r²SCAN molecular dynamics predicts that the recoil ejection of O from the surface of Ru(0001), with a quarter layer of O in hcp hollows (2×2) (kick 50° from the outward normal at a random open azimuth to the O atom, which has 3 O-Ru bonds to the surface and is outermost, 1.01 nm² cell at 0 K, one trajectory after a recoil of 13.49 eV) has an E⊥(O) at t = 6.48 fs of 4.48 eV, an E⊥(O) at t = 14.29 fs of 2.45 eV, an E⊥(O) at t = 25.42 fs of 1.17 eV, an E⊥(O) at t = 41.81 fs of 0.60 eV and an E⊥(O) at t = 60.58 fs of 0.50 eV. r²SCAN molecular dynamics gives the recoil ejection of O from the surface of bare wz-ZnO(10-10) (kick along the outward normal to the O atom, which has 4 O-Zn bonds to the surface and lies 0.99 Å below the highest atom, 1.34 nm² cell at 0 K, one trajectory after a recoil of 8.016 eV) an E⊥(O) at t = 5.56 fs of 7.40 eV, an E⊥(O) at t = 11.4 fs of 6.60 eV, an E⊥(O) at t = 16.59 fs of 5.49 eV, an E⊥(O) at t = 23.8 fs of 3.44 eV, an E⊥(O) at t = 33.14 fs of 2.15 eV and an E⊥(O) at t = 42.72 fs of 1.42 eV. r²SCAN molecular dynamics predicts that the recoil ejection of O from the surface of O/W(110) at a coverage of 21.2 atoms/nm² (kick along the outward normal to the O atom, which has 1 O-W bond to the surface and is outermost, 0.85 nm² cell at 0 K, one trajectory after a recoil of 9.18 eV) has an E⊥(O) at t = 5.41 fs of 6.33 eV, an E⊥(O) at t = 12.45 fs of 3.14 eV, an E⊥(O) at t = 21.87 fs of 1.57 eV, an E⊥(O) at t = 36.22 fs of 0.71 eV and an E⊥(O) at t = 57.03 fs of 0.34 eV. r²SCAN molecular dynamics gives the recoil ejection of O from the surface of pristine rutile TiO2(110) (kick along the outward normal to the O atom, which has 3 O-Ti bonds to the surface and lies 1.11 Å below the highest atom, 1.15 nm² cell at 0 K, one trajectory after a recoil of 11.02 eV) an E⊥(O) at t = 4.73 fs of 10.24 eV, an E⊥(O) at t = 9.81 fs of 7.85 eV, an E⊥(O) at t = 14.77 fs of 5.31 eV, an E⊥(O) at t = 22.36 fs of 2.88 eV, an E⊥(O) at t = 31.95 fs of 1.81 eV and an E⊥(O) at t = 43.61 fs of 1.13 eV. r²SCAN molecular dynamics predicts that the recoil ejection of O from the surface of rearranged form of bare β-Ga2O3(010) (kick 50° from the outward normal at a random open azimuth to the O atom, which has 2 O-Ga bonds to the surface and is outermost, 1.37 nm² cell at 0 K, one trajectory after a recoil of 9.368 eV) has an E⊥(O) at t = 7.97 fs of 3.08 eV, an E⊥(O) at t = 17.2 fs of 2.18 eV, an E⊥(O) at t = 27.83 fs of 1.27 eV, an E⊥(O) at t = 43.35 fs of 0.58 eV and an E⊥(O) at t = 66.94 fs of 0.30 eV.